Computed values

crystal  space group  functional  volume [Å³/atom]
cubic double perovskite Sr2AlTaO6  -  DFT (r2SCAN)  12
CaBC7  P-6m2  DFT-PBEsol  11